Calculated properties

gas-phase reaction MoO2Br2 + Si(OH)3(Si(OH)3) → MoO2(Si(OH)3)Br + SiBr(OH)3, second reactant: a molecular model of an oxygen vacancy, which is an Si-Si bond; surface modeled: silica by transition-state theory with Eckart tunneling on ωB97M-V//ωB97X-D3(BJ) (ωB97X-V for some structures) (remark: not checked against measurements; another of the model's groups binds in the highest saddle, which may lie too low; a far lower saddle may exist; another path may be far faster) -> log₁₀ reaction probability per collision (100 °C, high-pressure limit) -19.5, log₁₀ reaction probability per collision (200 °C, high-pressure limit) -17.0, log₁₀ reaction probability per collision (300 °C, high-pressure limit) -15.4, log₁₀ reaction probability per collision (400 °C, high-pressure limit) -14.3
the sublimation 1/2 Cd2(C12H28NP2Se2)2(Me)2(s) → CdC13H31NP2Se2(g) (C12H28NP2Se2 has SMILES CC(C)P(=[Se])(N=P([Se-])(C(C)C)C(C)C)C(C)C), molecular crystal, space group P-1, 1 formula unit per primitive cell by rev-vdW-DF2 (remark: this method missed its lab check on differences between like compounds; probably too high, as the crystal has no thermal expansion or disorder) -> entropy change from crystal to vapour at 298 K and a pressure of 1 bar 252 J/(mol K)
Al3Ni2 (P-3m1), Ga diffusing by the vacancy mechanism, substituting for Ni, as a complex with a vacant Ni site by DFT-r2SCAN -> m_Ga at the TS 0 μ_B, defect relaxation volume in the saddle-point configuration 8.6 Å3, shortest Ga-Al interatomic distance at the saddle point 2.54 Å, shortest Ga-Ni interatomic distance at the saddle point 2.61 Å
aluminum nitride, complex of Al-site Ti and Al-site Y, charge +1, atom: Ti with 4 N at 1.88 to 1.96 Å, part of the defect by r2SCAN ΔSCF (remark: such values missed their lab check, which had only other elements) -> Ti 2p core-level shift with respect to Ti_Al in the +1 charge state -0.18 eV, Ti 2p initial-state CLS vs. Ti_Al (q = +1) -0.17 eV, final-state component of the Ti 2p CLS (vs. Ti_Al with q = +1) -0.01 eV
bare Rh(111) slab, Ti atom (bonded to 4 O, and to Rh of the surface) of intact adsorbed Ti(OMe)4, adsorbed at a surface density of 1.01 × 10¹⁴ per cm² by r2SCAN ΔSCF on r2SCAN+rVV10 geometries (remark: its lab check passed, but had no case like this; its calibration, in a metal, may not carry over; less sure for a transition metal in a compound) -> EB(Ti 2p3/2) (EF = 0, calibrated to one experimental line) 455.42 eV
m-zirconium dioxide, Zr-site Sb, spin-polarized, total moment 0 μB at charge state +1 and 1 μB at charge state 0 by HSE06 + one-dimensional multiphonon theory (remark: one charge is never the lowest (negative U); from an extrapolated curve; near or past the s-wave limit, so it only shows fast capture; such values missed their lab check badly, and real capture can be far faster) -> direct NMP electron capture cross section, 300 K, charge state +1 2.2e-13 cm², direct NMP electron capture cross section, 150 K, charge state +1 3.9e-13 cm², direct NMP electron capture cross section, 450 K, charge state +1 1.6e-13 cm², direct multiphonon electron capture coefficient at 300 K for the defect in charge state +1 1.4e-06 cm³/s, activation energy of the electron capture cross-section near 300 K, charge state +1 -0.02 eV
amorphous In-Ga oxide (In:Ga = 2:1), In atom (bonded to 7 O; to 6 O without the defect; 3.50 Å from the defect) at interstitial H (charge -1; as a hydroxyl; nearest metals In at 2.5 Å, Ga at 2.7 Å, In at 2.8 Å, In at 2.8 Å and Ga at 2.9 Å) by LAK on r2SCAN geometries (remark: such values missed their lab check, which had only other elements; a learned potential made the glass; it may ionize in a larger cell; metals trap two of the electrons, and in HSE06 such forms are almost never as stable as charge +1; includes a lasting rearrangement of the glass) -> C_Q(¹¹⁵In) 171 MHz
bare MgO(100), ordered monolayer of the sulfonic acid C18H38O3S (R-SO3H → RSO3* + H*, R = octadecyl, H* on a surface anion) by r2SCAN+rVV10 on rev-vdW-DF2 geometries (remark: not checked against measurements; a small difference, which magnifies errors) -> energy change per molecule added on taking the packing density from 3.25 to 3.79 per nm² (negative if energy is released) -1.9 eV, energy change per molecule added on taking the packing density from 3.79 to 4.55 per nm² (negative if energy is released) -5.3 eV
the reaction Ti(N(CH3)2)2Cl2* → Ti(N(CH3)2)Cl2* + N(CH3)2* on Al-terminated Al3Ti(110) precovered with 7.1 CH3 per nm², 1.4 nm² cell by optB88-vdW//rev-vdW-DF2 (remark: the same calculation in rev-vdW-DF2 missed its lab check on clean surfaces' barriers; an adsorbed state may be short-lived; the layer has a lower arrangement that the search missed; the layer rearranges into a higher form than its reference, and a lower one may exist; the search may have missed a lower arrangement of the layer; the layer is metastable; only an estimate, as no saddle converged) -> activation barrier relative to the adsorbed reactant 3.17 eV
gaseous Ru(PhEt), name: (ethylbenzene)ruthenium by binary-encounter-Bethe (BEB) theory on Hartree-Fock orbitals with an ωB97M-V threshold (remark: not checked against measurements) -> total electron-impact ionization cross section at 8 eV 1.04 Å², total electron-impact ionization cross section at 10 eV 2.33 Å², total electron-impact ionization cross section at 12 eV 3.90 Å², total electron-impact ionization cross section at 15 eV 6.64 Å²
bond-breaking step that turns adsorbed CH2C into adsorbed CHC plus hydrogen adatom on Al/Ru-terminated RuAl(110) by rev-vdW-DF2 (remark: not checked against measurements) -> reaction energy with each species adsorbed separately -0.10 eV
amorphous In-Ga-Zn oxide (In:Ga:Zn = 1:2:1), In atom (bonded to 6 O at 2.15 to 2.30 Å), defect-free, quenched sample 6 by HSE06 on r2SCAN geometries (remark: such values missed their lab check, which had only other elements; a learned potential made the glass) -> C_Q(¹¹⁵In) 209 MHz
β-ZrF4(100) with one added ZrF4 unit, reaction Zr* + 4 F* + SiBr4(g) → ZrF3Br(g) + SiFBr3(g) at the added Zr atom (originally bonded to 6 F), 1.54 nm² surface cell by ωB97M-V//r2SCAN+rVV10 (remark: r2SCAN+rVV10 missed its lab check on which materials etch) -> overall reaction energy per atom removed 1.72 eV
Ta diffusion along the coincidence interface of Rh(111) with Al-terminated α-Al2O3(0001), matched at 3:1 surface cells, rotated by 30°, Al2O3 strained by -2.2% and -2.2% by DFT-PBEsol (remark: the same calculation in r2SCAN missed its lab check; an idealized interface; the cell's two interfaces act on each other across the thin layer) -> E(substitutional Ta) − E(most stable Ta state there) 0.00 eV
ruthenium metal (P6_3/mmc), ordered alloy with beryllium at a site fraction x = 1/16 on the ruthenium sublattice, charge-neutral Ru15Be cell with P-6m2 symmetry, under [0001] uniaxial tensile stress, remaining stresses zero by DFT-PBEsol -> tensile stress (true) at 15% extension 35.7 GPa, tensile stress (true) at 17.5% extension 34.3 GPa
anatase TiO2 (I41/amd), Al on Ti's site, net spin 1 μB at charge 0 and 0 μB at charge -1 by HISS (remark: the same atoms are lower as another defect; the carrier changes its orbital on the way; the host also self-traps holes; from an extrapolated curve; such barriers missed their lab check, and real ones can be far lower) -> classical hole capture barrier at charge -1 from the configuration coordinate diagram 0.01 eV
a-In–Ga–Zn–O with cation ratio In:Ga:Zn = 2:1:3, O atom (bonded to 1 In, 1 Ga and 2 Zn; 2.80 Å from the defect) at an O vacancy holding one H (charge -1; as H on metal; the missing O was bonded to 2 In, 1 Ga and 1 Zn; nearest metals In at 1.8 Å, In at 2.2 Å, Ga at 2.4 Å, Zn at 2.8 Å and Zn at 3.4 Å) by DFT-r2SCAN (remark: not checked against measurements; a learned potential made the glass; it may ionize in a larger cell; metals trap two of the electrons, and in HSE06 such forms are almost never as stable as charge +1; includes a lasting rearrangement of the glass; without the cell's charged background, about 0.2 eV higher per unit of positive charge; with the core hole its sign may differ) -> initial-state O 1s core-level binding energy shift relative to the O average in the defect-free film 0.47 eV, initial-state contribution to the O 1s binding energy shift, referenced to the same atom with no defect present 0.06 eV
4H-silicon carbide (P6_3mc), Si-site Fe, at the h site of Si, total magnetic moment 4 μ_B for q = 0 and 5 μ_B for q = -1 by DFT-r2SCAN (remark: such values missed their lab check) -> E_rel (q = 0, from the q = -1 geometry) 0.26 eV, S (q = 0, from the q = -1 geometry) 3.8, ħΩ (charge 0, 0/-1 configuration coordinate) 56 meV, E_rel (q = -1, from the q = 0 geometry) 0.30 eV, S (q = -1, from the q = 0 geometry) 4.2, ħΩ (charge -1, 0/-1 configuration coordinate) 61 meV
isolated Nb atom on defective free-standing ML 1T-HfSe2 (one V_Se, upper Se sublayer) by rev-vdW-DF2 on r2SCAN+rVV10 geometries (remark: the same calculation in r2SCAN+rVV10 missed its lab check; may not be converged) -> transition-state energy for passing through the sheet, relative to an adatom on the pristine sheet 1.58 eV
cubic scandia, Sc-site Al, Sc site with O coordination number 6 and average bond distance 2.12 Å, supercell moment 0 μB for charge 0, 1 μB for charge -1 by HISS (remark: such values missed their lab check) -> E_rel (q = 0, from the q = -1 geometry) 1.41 eV, S (q = 0, from the q = -1 geometry) 28, ħΩ (charge 0, 0/-1 configuration coordinate) 46 meV, ħΩ (charge -1, 0/-1 configuration coordinate) 43 meV, PL band width W(0 K) for hole capture by the -1 state 0.66 eV
mixed H/Br-terminated Ge(100)-(2×1), made from the one-H-per-dimer-atom surface by replacing 0.8 H per nm² with Br, removal of one surface atom as GeBr(g), 1.28 nm² surface cell by HSE06//r2SCAN+rVV10 (remark: not checked against measurements; an upper bound) -> removal energy at the easiest site found, with any ligands taken from the surface 4.92 eV
ordered Mg0.125Zn0.875Se (F-43m), Mg-site Sr, ordered alloy, chemical potentials referenced to the elemental phases by r2SCAN with HSE06 band edges (remark: not converged with the cell's size; not checked against measurements) -> formation energy with the Fermi level at midgap 0.10 eV, energetically most favorable charge state, Fermi level halfway between VBM and CBM 0.00 e
SiH3CH3* dissociation into SiH2CH3* and H* on the Si-terminated (112) surface of tetragonal MoSi2 with 6.5 preadsorbed Br atoms per nm², surface cell area 1.24 nm² by rev-vdW-DF2 (remark: the layer has a lower arrangement that the search missed; the surface itself rearranges; the layer rearranges into a higher form than its reference, and a lower one may exist) -> Si-H bond length in the transition state (breaking bond) 1.65 Å, absolute value of the transition-state imaginary frequency, frozen slab 31 cm⁻¹, Q_ads^TS (Bader, net) 0.00 e, ZPE correction to the forward barrier -0.03 eV
clean InAs(110) surface, neutral Si atom on As's site, 1.57 nm² surface cell by r2SCAN+rVV10 -> top-layer Si Bader charge -0.36 e, Bader partial charge on silicon in the 2nd atomic layer -0.41 e, third-layer Si Bader charge -0.43 e, QTAIM charge of the Si atom in the fourth atomic layer -0.41 e, net atomic charge of Si from Bader analysis, sixth layer -0.41 e